Calculated properties

When tetragonal Ba8Zr3Sb4O24 in I4/mmm is calculated with r²SCAN, the electron mass (in the ab plane) is 0.47 m_e and the electron mass (along c) is 1.2 m_e.
When triclinic Hg2NpO4 in P-1 is calculated with r²SCAN+rVV10, the electron mass (along a) is 1.9 m_e, the electron mass (at 16° from [01−1]) is 16 m_e and the electron mass (at 18° from the normal to the ac plane) is 18 m_e.
When rhombohedral LiCo(CO3)2 in R-3 is calculated with r²SCAN+U, the electron mass (in the ab plane) is 5.6 m_e and the electron mass (along c) is 15 m_e.
We ran r²SCAN+rVV10 on monoclinic Tl3SBr in C2/m and found that its electron mass (along b) is 0.41 m_e, its electron mass (normal to the ab plane) is 0.50 m_e and its electron mass (along a) is 1.1 m_e.
When rhombohedral Sr9As4S15 in R3m is calculated with r²SCAN+rVV10, the electron mass (in the ab plane) is 1.2 m_e and the electron mass (along c) is 0.76 m_e.
We ran r²SCAN+U on triclinic Na2Co(SeO4)2·2H2O in P-1 and found that its electron mass (at 7° from a) is 0.56 m_e, its electron mass (at 26° from b) is 0.61 m_e and its electron mass (at 14° from the normal to the ab plane) is 0.63 m_e.
We ran r²SCAN on Sr3PuRe2N8 in P-3m1 and found that its electron mass (in the ab plane) is 10 m_e and its electron mass (along c) is 7.6 m_e.
When TlCa2AcSe4 in P2/m is calculated with r²SCAN+rVV10, the electron mass (along [101]) is 0.34 m_e, the electron mass (along b) is 0.36 m_e and the electron mass (along [10−1]) is 5.8 m_e.
We ran r²SCAN+rVV10 on monoclinic Cs2Tl2TeSe2 in C2/m and found that its electron mass (along b) is 0.31 m_e, its electron mass (at 21° from [101]) is 0.67 m_e and its electron mass (at 7° from [10−1]) is 2.1 m_e.
We ran r²SCAN on orthorhombic La2OS2 in Pnma and found that its electron mass (along b) is 0.55 m_e, its electron mass (along c) is 0.75 m_e and its electron mass (along a) is 1.5 m_e.
We ran r²SCAN on triclinic Li2Ca4Si4O13 in P-1 and found that its electron mass (at 6° from a) is 0.49 m_e, its electron mass (at 11° from b) is 0.53 m_e and its electron mass (at 8° from the normal to the ab plane) is 0.54 m_e.
We ran r²SCAN on AgMgGaF6 in P-31c and found that its electron mass (in the ab plane) is 0.55 m_e and its electron mass (along c) is 0.54 m_e.